Simulation summary

r2SCAN gives Ru₄As₆BiP (space group Cm) an average electron effective mass of 0.78 mₑ. vdW-DF-C09 gives Hf₂NbIn (space group Cmmm) an average DOS within approximately ±0.4 eV of the Fermi level of 0.997 states/eV per atom. r2SCANh gives InGa₃P₃Sb (space group R3m) a theoretical E_gap of 0.49 eV. r2SCAN gives MnAu₂Ga (space group Fm3̄m) (uniaxial strain ∥ [110]: +1.2%) an average DOS within approximately ±0.2 eV of the Fermi level of 0.362 states/eV per atom, a mean Fermi velocity ⟨vF⟩ of 9.329 10⁵ m/s, a spin polarization around the Fermi energy of -21.77 % and a largest local spin magnetic moment μ_spin of 4.235 Bohr magnetons. r2SCAN predicts that V₂Co (space group I4/mcm) (remark: without LO-TO splitting) has a maximum zone-center phonon frequency (no LO-TO splitting) of 379 1/cm. MACE-MPA-0 (machine-learned potential) gives MnCo2Ge (space group Fm-3m) (+1.6% uniaxial strain along [111]) a frequency of the lowest Γ-point optical mode (negative values denote imaginary frequencies) of 194.2 1/cm. MACE-MPA-0+D3(BJ) (machine-learned potential) predicts that Pb2Ga2O5 (space group Ima2) has a bulk modulus B0 of 109 GPa. r2SCAN predicts that ZnAl₂Se₃S (space group Cm) has a ΔEf of -1.03 eV atom⁻¹. TASK gives SiTeS (space group I2₁2₁2₁) a mh* (harmonic average over directions) of 0.818 mₑ. MS0 gives Sr₂HfPtO₆ (space group C2/m) an atomic volume of 12.9 Å^3/atom. PBEsol+DMFT gives FeNi₅Te₆ (space group R3̄) a maximum PM-phase persistent d-shell moment of 2.078 Bohr magnetons and a maximum equal-time d-shell moment of 2.450 Bohr magnetons. BLYP predicts that diindium trioxide (In₂O₃) (space group P6₃/mmc) (external pressure of 6 GPa) has a frequency of the lowest Γ-point optical mode (negative values denote imaginary frequencies) of 28.36 1/cm.